Calculated properties

r²SCAN predicts that Co impurity at the Sigma 3 (111) symmetric tilt boundary about [1-10] in bcc Nb (one solute per 0.76 nm² of boundary area) (remark: this method missed its lab check; a lower structure of the clean boundary exists) has a segregation energy from a substitutional site in bulk Nb (negative if bound) (most stable site) of -0.99 eV.